Computed values

When C₈H₄As₂ [#14] (at 2 GPa) is calculated with rVV10, the hole effective mass (harmonic mean over directions) is 0.788 m_e. When CClN [#59] (on the lattice of CBrN) is calculated with DFT (LDA) (remark: doubtful), the hole effective mass (harmonic mean over directions) is 6.364 m_e. When Ba₂Si₃O₈ [#4] is calculated with PBEsol+D3(BJ) (remark: doubtful), the hole effective mass (harmonic mean over directions) is 4.517 m_e. When Ca2AuO2Cl [R-3m] (+1% biaxial strain in the (0001) plane) is calculated with hybrid DFT (HSE06) (remark: doubtful: the k-points may have missed a band edge, or a crossing of bands), the hole effective mass (harmonic mean over directions) is 0.847 m_e. We ran r2SCAN+D3(BJ) on ZrTeSe₄ [#12] and found that its hole effective mass (harmonic mean over directions) is 0.178 m_e, its G_VRH is 21.40 GPa, its E_Hill is 52.42 GPa and its Poisson's ratio from the Hill-averaged bulk and shear moduli is 0.225. When C₁₄H₈S₂ [#14] (at 4 GPa) is calculated with MGGAC, the hole effective mass (harmonic mean over directions) is 1.663 m_e. When the indium gallium nitride InGaN₂ [#26] is calculated with TPSS, the hole effective mass (harmonic mean over directions) is 0.129 m_e. When ferroelectric orthorhombic ZrO₂ (+4.5% shear strain between [010] and [100]) is calculated with DFT (PBEsol), the hole effective mass (harmonic mean over directions) is 1.672 m_e, the strain energy is 8.647 meV atom⁻¹ and the shear component of the stress tensor is 5.407 GPa. When PbPdSe2O6 [C2/c] (on the lattice of BaPdSe2O6) is calculated with DFT (r2SCAN), the hole effective mass (harmonic mean over directions) is 1.829 m_e. When Ba₂MnP₂O₈ [#12] (+1.6% biaxial strain in the (001) plane) is calculated with DFT (r2SCAN) (remark: doubtful), the hole effective mass (harmonic mean over directions) is 1.928 m_e. We ran DFT (LDA) on Cs₂N₃Br [#127] (remark: doubtful) and found that its hole effective mass (harmonic mean over directions) is 4.190 m_e. When the barium gallium niobium oxide Ba₂GaNbO₆ [#123] (-1.6% uniaxial strain along [100]) is calculated with DFT (PBEsol) (remark: doubtful), the hole effective mass (harmonic mean over directions) is 1.447 m_e. We ran DFT (LDA) on C20H10N2 [P-1] (at 1.5 GPa) and found that its hole effective mass (harmonic mean over directions) is 2.565 m_e. When Rb₂I₃BrF₂ [#38] (Amm2 order with 0% unlike pairs) is calculated with DFT (r2SCAN) (remark: doubtful), the hole effective mass (harmonic mean over directions) is 1.030 m_e. We ran DFT (r2SCAN) on K₄NaLiB₂P₄ [#8] and found that its hole effective mass (harmonic mean over directions) is 1.167 m_e and its optical transition energy (median) is 4.583 eV. In the lab, unstrained HgSe (zinc blende, F-43m) shows a hole mass of 0.78 m_e. When cinnabar-type HgSe [P3221] (+3.6% shear strain between [11-20] and [1-100]) is calculated with r2SCAN+D3(BJ), the hole effective mass (harmonic mean over directions) is 0.812 m_e, the optical transition energy (median) is 3.756 eV, the strain energy is 1.578 meV atom⁻¹ and the shear component of the stress tensor is 0.533 GPa. We ran DFT (r2SCAN) on GaAl4P5 [I-4m2] and found that its hole effective mass (harmonic mean over directions) is 0.340 m_e, its G_VRH is 53.13 GPa, its E_Hill is 133.3 GPa, its elastic stiffness c11 is 171.4 GPa and its elastic stiffness c12 is 34.01 GPa. We ran r2SCAN+D3(BJ) on C₁₆H₈N₂ [#2] and found that its hole effective mass (harmonic mean over directions) is 3.014 m_e. We ran r2SCAN+rVV10 on the rubidium tantalum telluride Rb₃TaTe₄ [#217] (+3.6% biaxial strain in the (001) plane) and found that its hole effective mass (harmonic mean over directions) is 0.929 m_e. When Pb4Cd2O4BrCl3 [P1] (+1.5% biaxial strain in the (010) plane) is calculated with r2SCAN+rVV10+SOC, the hole effective mass (harmonic mean over directions) is 1.422 m_e. We ran DFT (r2SCAN) on the magnesium cobalt oxide Mg₃CoO₄ [#65] (remark: doubtful: the run may have ended in a false, metastable or unconverged electronic or spin state) and found that its hole effective mass (harmonic mean over directions) is 3.751 m_e. When SnF4 [C2/c] is calculated with PBEsol+D3 (remark: doubtful), the hole effective mass (harmonic mean over directions) is 2.446 m_e. We ran r2SCAN+D4 on γ-MgH2 [Pbcn] and found that its hole effective mass (harmonic mean over directions) is 1.172 m_e. We ran DFT (LDA) on LiH₃NBr [#4] (remark: doubtful) and found that its hole effective mass (harmonic mean over directions) is 1.372 m_e.